When rhombohedral Au2Cu3(0001) in R-3m (7.1 Å thick) is calculated with HSE12 (remark: doubtful), the density of states within about 0.2 eV of the Fermi level is 0.143 states/eV per atom. We ran r2SCAN on the (11-20) surface of Nb4AlGeC2 in P-6m2 (7.9 Å film) and found that its density of states within about 0.2 eV of the Fermi level is 0.571 states/eV per atom. When an atomically thin sheet of monoclinic Mo2NbSSe5 in Cm (2-layer stack) is calculated with rVV10, the density of states within about 0.2 eV of the Fermi level is 0.434 states/eV per atom. When tetragonal Co2NiPd2(110) in I4mm (3.7 Å thick) is calculated with HSE06, the density of states within about 0.2 eV of the Fermi level is 0.239 states/eV per atom, the spin polarisation near the Fermi level is -15.87 % and the largest spin moment on one atom is 2.304 μB. We ran PBEsol+SOC on NdCu2In in Fm-3m and found that its density of states within about 0.2 eV of the Fermi level is 1.757 states/eV per atom, its largest spin moment on one atom is 2.927 μB and its largest orbital moment on one atom, in size is 2.509 μB. We ran HSE06 on the (10-10) surface of Y3Ni2AuIn3 in P-62m (13.0 Å film) (remark: doubtful) and found that its density of states within about 0.2 eV of the Fermi level is 0.490 states/eV per atom. We ran LDA on monoclinic Au2Ge4Y3(010) in C2/m (8.7 Å thick) and found that its density of states within about 0.2 eV of the Fermi level is 0.403 states/eV per atom. We ran PBEsol on the (10-10) surface of La4AsTe3 in R-3m (6.4 Å film) and found that its density of states within about 0.2 eV of the Fermi level is 0.861 states/eV per atom. We ran PBEsol on monoclinic MoTa3W2(100) in P2/m (5.6 Å thick) and found that its density of states within about 0.2 eV of the Fermi level is 0.959 states/eV per atom. We ran TASK on an atomically thin sheet of monoclinic HfS6TaZr in Cm (1-layer slab) and found that its density of states within about 0.2 eV of the Fermi level is 0.293 states/eV per atom. When the (110) surface of Hf2FeCu in P4/mmm (8.8 Å film) is calculated with HLE17, the density of states within about 0.2 eV of the Fermi level is 0.761 states/eV per atom, the spin polarisation near the Fermi level is 17.66 % and the largest spin moment on one atom is 1.856 μB. We ran HSE06 on hexagonal AgHf6Sb2(10-10) in P-62m (20.0 Å thick) and found that its density of states within about 0.2 eV of the Fermi level is 0.570 states/eV per atom. We ran PBEsol on the (100) surface of Ru2CuAl6 in C2/m (12.5 Å film) and found that its density of states within about 0.2 eV of the Fermi level is 0.374 states/eV per atom. When W4Mo4Cr in Fmmm is calculated with vdW-DF-C09, the density of states within about 0.2 eV of the Fermi level is 0.609 states/eV per atom. When the (010) surface of W2Si in Fddd (4.2 Å film) is calculated with PBEsol, the density of states within about 0.2 eV of the Fermi level is 0.715 states/eV per atom. We ran HSE03+SOC on trigonal PtRh2 in P-3m1 and found that its density of states within about 0.2 eV of the Fermi level is 1.165 states/eV per atom and its mean Fermi velocity is 4.733 10⁵ m/s.